Computed values

1. MnFe3Co3Pt (P4mm, no. 99), -2% equibiaxial strain in (001): DFT-HSE06 (remark: not the ground state; doubtful) energy relative to the unstrained cell 11.83 meV/atom, mean in-plane stress, positive in tension -7.213 GPa
2. Ga5PAs4 (Imm2): DFT-r2SCAN volume 22.2 Å³/atom